Within r2SCAN+rVV10, the (010) surface of orthorhombic Cu2GeSe3 [Imm2] (5.9 Å film) (remark: doubtful: it includes the strain energy of another functional's geometry) is found to have a γ_surf of 0.5 J/m².